Computed values

r2SCAN+rVV10 predicts that CuAuF5 in C2/c has an average on-site IFC (Cu) of 229 N/m, an average on-site IFC (Au) of 535 N/m and an average on-site IFC (F) of 150 N/m. r²SCAN predicts that tetragonal Ag2ZrF6 in #136 has an E_hull of 53 meV per atom, a crystal binding energy relative to isolated atoms of 4.60 eV per atom and a mass density of 4.64 g/cc. r2SCAN+SOC predicts that p-type transport in tetragonal Mg2TiO4 (remark: The holes are so heavy that they may hop rather than move in bands, which the calculation assumes) has a thermopower at 900 K for a doping level of 1e+18 cm⁻³ of 874 μV K⁻¹, a thermopower at 900 K for a doping level of 1e+19 cm⁻³ of 676 μV K⁻¹, a thermopower at 900 K for a doping level of 1e+20 cm⁻³ of 478 μV K⁻¹ and a thermopower at 900 K for a doping level of 1e+21 cm⁻³ of 280 μV K⁻¹. r²SCAN gives monoclinic Ag2SeO3 in #14 a Fröhlich polaron constant α of conduction electrons of 2.62, an electron polaron binding energy Ep of 85 meV, an effective mass of the electron polaron of 1.6 mₑ and an average ħω_LO of 31 meV.